formula  space group  case  method  remark  result
ZrSi2  Cmcm  C49 structure, axes c < a < b, in tension along [100], other stresses relaxed  r2SCAN  -  transverse strain (along [010], at 1% tensile strain) -0.3 %; transverse strain (along [010], at 2.5% tensile strain) -0.8 %; transverse strain (along [010], at 5% tensile strain) -1.6 %; transverse strain (along [010], at 7.5% tensile strain) -2.1 %
4H-SiC  -  B substitutional on Si adjacent to a Mg substitutional on Si (BSi–MgSi), 4H polytype, charge +1, spin 1, on the quasi-cubic site of Si and the quasi-cubic site of Si, about C1 symmetry, nucleus: B with 4 C at 1.62 to 1.82 Å, part of the defect, 3.62 Å from the atom with the most spin  HSE06  -  quadrupole coupling eQVzz/h of ¹¹B 2.09 MHz; field-gradient asymmetry η 0.29; net spin on the atom (in its Voronoi cell) 0.000 electrons
reaction O2* → 2 O* on Ru(0001) precovered with 3.1 Me-amd per nm²  -  1.59 nm² cell, Me-amd: N,N'-dimethylacetamidinate  RPBE//rev-vdW-DF2  -  activation barrier from the adsorbed reactant 0.10 eV; reverse activation barrier from the separately adsorbed products 3.32 eV
MgO  Fm-3m  Li on Mg's site next to a vacancy of Mg, charge 0, spin 1/2, about C2v symmetry, nucleus: Mg with 6 O at 2.02 to 2.32 Å, 2.32 Å from the atom with the most spin, mean of 4 alike  HSE06  the isotropic part lacks core polarization  isotropic ²⁵Mg hyperfine coupling a 0.57 MHz; axial ²⁵Mg hyperfine coupling b (A∥ = a + 2b) -0.18 MHz
GaMe3 adsorbed on α-quartz SiO2(10-10) with 7.6 vicinal silanols per nm²  -  coverage 0.76 per nm², intact  r2SCAN+rVV10  this method missed its lab check  adsorption energy (negative if bound) -0.77 eV
ZrN  Fm-3m  interstitial P (P_{i}), most stable site, P takes a site of N and pushes that atom out, P next to 1 N, host N displaced off the lattice sites, P taken from P2 gas  PBEsol on rescaled r2SCAN geometries  not checked against measurements  solution energy (without zero-point energy) 4.70 eV; solution energy (with zero-point energy from r2SCAN) 4.77 eV
Si-I  -  monovacancy adjacent to interstitial Li (V_{Si}–Li_{i}), charge +1, spin 1, about C3v symmetry, nucleus: Si with 3 Si at 2.32 to 2.35 Å and 1 Li at 2.48 Å, with the most spin, mean of 3 alike  HSE06  -  net spin on the atom (in its Voronoi cell) 0.373 electrons; net s spin on the atom (in its PAW sphere) 0.013 electrons; net p spin on the atom (in its PAW sphere) 0.150 electrons; net d spin on the atom (in its PAW sphere) 0.001 electrons
free-standing (101) slab of tetragonal (P42/nmc) ZrO2 with 6 cation layers  -  indexed on a 3.6 × 3.6 × 5.2 Å cell, with 2 H2O taken up on each face, doped with 1 Ge for Zr per 45 Å² cell, dopants in the middle layers  one-shot HSE06 on r2SCAN+rVV10 orbitals and geometries  not checked against measurements; sensitive to the arrangement of H; the k-mesh can miss a band edge  ionisation energy (mean of both faces) 7.66 eV; electron affinity (mean of both faces) 1.71 eV; calculated band gap (counting any surface states) 5.95 eV
CaSi  Cmcm  random substitution of silicon by calcium, 6.2 per 100 lattice sites, or 12% of the Si sites, atoms at rest, averaged over directions  LDA + Kubo-Greenwood on PBEsol geometries  the host has few or slow carriers, so it may be off severalfold; many defects may have changed form on relaxing  residual resistivity 243 μΩ cm; residual resistivity per defect concentration 39 μΩ cm per % of sites
amorphous oxide with a metal composition of In:Ga:Zn = 4:1:1  -  In atom (bonded to 6 O and 1 H; to 7 O without the defect; 2.06 Å from the defect) at an O vacancy holding two H (charge 0; as two H on metals; the missing O was bonded to 3 In and 1 Zn; nearest metals In at 2.2 Å, Zn at 2.2 Å, In at 2.3 Å, In at 2.5 Å and Ga at 3.2 Å)  r2SCAN  not checked against measurements; a learned potential made the glass; with the core hole its sign may differ  initial-state In 1s binding-energy shift (relative to its element's mean in the defect-free film) 0.10 eV; initial-state In 1s binding-energy shift (relative to the same atom without the defect) 0.06 eV
P42/nmc tetragonal Hf0.75Zr0.25O2, Sc on 6.25% of cation sites, compensating O vacancies on 1.56% of O sites  -  stress-free, one quasi-random Hf23Zr7Sc2O63 cell  HSE06 on r2SCAN+rVV10 geometries  not checked against measurements  calculated band gap (counting any defect levels) 5.81 eV
amorphous Cu50Zr50 with one added Li atom  -  relaxed from the largest voids, mean over sites  r2SCAN  not checked against measurements; a learned potential made the glass  solution energy (against bulk Li) 0.73 eV; solution energy at the easiest hop's saddle (against bulk Li) 1.43 eV